Simulation summary

r2SCAN meta-GGA predicts that Al$_{2}$NiRh (space group Fm$\bar{3}$m, #225) has a bulk modulus B of 193 GPa.

WC gives CsIn4I5 (space group R-3m) a bulk modulus B of 20 GPa.

r2SCAN meta-GGA gives Cl$_{6}$NaSbSr (space group P312, #149) a bulk modulus B of 20 GPa.

MACE-MPA-0 (machine-learned potential) predicts that MoN$_{5}$Zr$_{4}$ (space group R$\bar{3}$m, #166) has a bulk modulus B of 238 GPa.

PET-OMat-S (machine-learned potential) gives CsI$_{5}$Zn$_{2}$ (space group C2, #5) a bulk modulus B of 5 GPa.

MACE-MPA-0 (machine-learned potential) gives YPd2Mg3 (space group P6/mmm) a bulk modulus B of 63 GPa.

r2SCAN meta-GGA gives Fe$_{2}$MoNi$_{5}$ (space group I4/mmm, #139) (remark: doubtful) a bulk modulus B of 211 GPa.

DFT (PBEsol) gives BaBiS$_{3}$ (space group Pm$\bar{3}$m, #221) a bulk modulus B of 52 GPa.

PET-OMat-S (machine-learned potential) predicts that Al$_{2}$RhRu$_{2}$Ta (space group P4mm, #99) has a bulk modulus B of 202 GPa.

MACE-MPA-0 (machine-learned potential) gives Ir$_{5}$Pt$_{3}$ (space group I$\bar{4}$m2, #119) a bulk modulus B of 348 GPa.

PET-OMat-S (machine-learned potential) gives Ge$_{4}$HfPd$_{6}$ (space group P$\bar{6}$m2, #187) a bulk modulus B of 147 GPa.

PET-OMat-S (machine-learned potential) gives Au$_{3}$V$_{2}$Zn (space group P4/mmm, #123) (remark: not the ground state) a bulk modulus B of 125 GPa.

PET-OMat-S (machine-learned potential) gives Bi$_{2}$CeLaNi$_{2}$ (space group P$\bar{4}$m2, #115) a bulk modulus B of 70 GPa.

MACE-MPA-0+D3(BJ) (machine-learned potential) gives AlAsSe (space group P21/m) a bulk modulus B of 26 GPa.

PET-OMat-S (machine-learned potential) gives CaPt$_{3}$Y$_{2}$ (space group P4/mmm, #123) a bulk modulus B of 84 GPa.

SevenNet-l3i5 (machine-learned potential) predicts that Al$_{3}$As$_{4}$In$_{3}$P$_{2}$ (space group P3m1, #156) has a bulk modulus B of 58 GPa.

DFT (PBEsol) predicts that C$_{4}$NbW$_{2}$Zr (space group P2/m, #10) (at the lattice parameters of HfZrW$_{2}$C$_{4}$) has a bulk modulus B of 302 GPa.

r2SCAN meta-GGA predicts that Cs2CuAsCl6 (space group Fm-3m) has a bulk modulus B of 37 GPa.

DFT (PBEsol) predicts that RbTlIn2Cl4 (space group P2/m) has a bulk modulus B of 22 GPa.

PET-OMat-S (machine-learned potential) predicts that CuPdV$_{2}$ (space group P4/mmm, #123) has a bulk modulus B of 179 GPa.

SevenNet-0 (machine-learned potential) predicts that Cu$_{2}$SeSnTe$_{2}$ (space group Cmc2$_{1}$, #36) has a bulk modulus B of 44 GPa.

MACE-MPA-0 (machine-learned potential) predicts that Mg$_{4}$PbSSe$_{4}$ (space group R3m, #160) has a bulk modulus B of 59 GPa.

PET-OMAD-S (machine-learned potential) gives AuCs$_{2}$CuI$_{6}$ (space group I4/mmm, #139) a bulk modulus B of 12 GPa.

PET-OMat-S (machine-learned potential) predicts that CoMoSi (space group F$\bar{4}$3m, #216) has a bulk modulus B of 177 GPa.